PBEsol (partly with r2SCAN force constants) + T-matrix and Boltzmann transport run on ZnInGaO4 (space group R3m), Ag on Zn's site, ordered model, charge +1, no free-carrier scattering, 1e20 defects/cm³, averaged over directions (remark: the same calculation in r2SCAN missed its lab check on dopants that give free carriers; the real, disordered material conducts heat much less well) finished: phonon thermal conductivity at room temperature with the defect's mass mismatch but unchanged force constants = 21.2 W/(m·K)
LDA on r2SCAN+rVV10 geometries run on vacuum-separated Hf0.5Zr0.5O2 (100) slab containing 6 cation planes and constructed from the non-centrosymmetric orthorhombic structure (space group Pca2_1), polar axis c, Hf and Zr in alternate planes, 1×2 cell, bare, doped with 1 La for Hf and 1 F for O per 51 Å² cell, dopants in the second cation layer at the face with the lower vacuum level before doping (remark: not checked against measurements) finished: energy of solution of La from hexagonal La2O3 and HF, releasing monoclinic HfO2 and H2O = -1.162 eV per La, change in vacuum level difference upon doping (initially higher-E_vac face minus initially lower-E_vac face) = -0.53 eV